First-principles data

SevenNet-l3i5 (machine-learned potential) predicts that CeTaSbO (P4/nmm) has an incompressibility of 91 GPa.
DFT (PBEsol) gives Mg2HfRh4In (P4/mmm) an incompressibility of 164 GPa.
PET-OMAD-S (machine-learned potential) predicts that BeHg2Zn2Se5 (I-4m2) has an incompressibility of 60 GPa.
DFT (PBEsol) predicts that ZnAuZr₂ (P4/mmm) has an incompressibility of 124 GPa.
DFT (PBEsol) predicts that Al₄Au₄Sc₂YLa (C2/m) has an incompressibility of 98 GPa.
PET-OMat-S (machine-learned potential) predicts that Zn₅SeTe₄ (R3m) has an incompressibility of 45 GPa.
hybrid DFT (HSE06) predicts that ZnAgAu₂ (P4/mmm) has an incompressibility of 118 GPa.
MACE-MPA-0 (machine-learned potential) gives Ag₂SI₄ (I4/m) (remark: doubtful: it relaxed to a cell whose proportions differ from the given one's by over 8%) an incompressibility of 7 GPa.
DFT (PBEsol) predicts that TaNb7Mo4 (I4/mmm) has an incompressibility of 214 GPa.
PET-MAD-S 1.6 (machine-learned potential) predicts that ScRhAgAu (Pmmm) has an incompressibility of 134 GPa.
PET-OMat-S (machine-learned potential) gives Al₂Y₃La₃C₂ (Fmmm) an incompressibility of 62 GPa.
HSEsol predicts that CuMn₂Ge (P4/mmm) (remark: doubtful: it relaxed to a cell whose proportions differ from the given one's by over 8%) has an incompressibility of 91 GPa.